First-principles data

| crystal | symmetry | system | theory | remark | result |
|---|---|---|---|---|---|
| gas-phase dissociation YH(NMe2)2⁻ → Y(NMe2)2 + H⁻ | - | - | ωB97M-V//ωB97X-D3(BJ) | not checked against measurements | ΔE$_{diss}$(0 K) 2.74 eV |
| a-InZnO (In:Zn = 5:1) | - | Zn atom (bonded to 4 O; 3.83 Å from the defect) at an O vacancy (charge 0; the missing O was bonded to 3 In; nearest metals In at 1.7 Å, In at 1.8 Å, In at 2.1 Å, In at 3.5 Å and In at 3.8 Å) | LAK on r2SCAN geometries | such values missed their lab check; a learned potential made the glass; it may ionize in a larger cell; the sign means little, as η is near 1 | ⁶⁷Zn NQCC (C_Q) 16.1 MHz |
| InGaZnO4 | P2/m | N on O's site next to a vacancy of In, Ga and Zn ordered in rows, charge -1, spin 1/2, on the In site with 6 O at a mean 2.19 Å and the O site with 1 Ga and 3 In at a mean 2.15 Å, about C1 symmetry, nucleus: In with 5 O at 2.03 to 2.18 Å, 3.34 Å from the atom with the most spin | r2SCAN on HSE06 geometries | this charge is never the stable one; the isotropic part lacks core polarization | ¹¹⁵In isotropic hyperfine constant -2.45 MHz; anisotropic ¹¹⁵In hyperfine interaction constant b (A∥ = a + 2b) 1.19 MHz |
| wurtzite BeO containing 25 at.% zinc relative to total cations | - | stress-free, one quasi-random Be36Zn12O48 cell | r2SCAN+rVV10 | - | mean Born effective charge of Be, ⊥ c 1.87 e; average Born effective charge of Be along the c axis 1.91 e; mean Born effective charge of Zn, ⊥ c 1.92 e; average Born effective charge of Zn along the c axis 2.06 e; mean Born effective charge of O, ⊥ c -1.88 e; average Born effective charge of O along the c axis -1.94 e |